According to AMSET (r2SCAN's bands fitted to HSE06's, with spin-orbit coupling), the cadmium zinc telluride Cd4ZnTe5 (I-4) (temperature: 300, bands: hse06, carriers: electrons, doping: 19) has an n-type Seebeck coefficient S (10¹⁹ cm⁻³, 300 K, AMSET) of -79 μV/K, a peak n-type thermoelectric power factor S²σ at 300 K from AMSET of 6.8 μW/(cm K²) and a maximum n-type thermoelectric figure of merit at 300 K for an assumed κL of 0.17.

At the AMSET (r2SCAN's bands fitted to HSE06's, with spin-orbit coupling) level, the lutetium copper cadmium selenide LuCuCd2Se4 (R3m) shows an n-type Seebeck coefficient S (10¹⁹ cm⁻³, 300 K, AMSET) of -105 μV/K, a σ (AMSET, ne = 10¹⁹ cm⁻³, T = 300 K) of 558 S/cm, a second-best-axis μn at 300 K computed with AMSET of 335 cm²/(V s), an electron POP scattering rate at 300 K (undoped crystal) of 33.5 per ps and a ratio of POP to total scattering rate for electrons in the pristine crystal at T = 300 K of 96 %.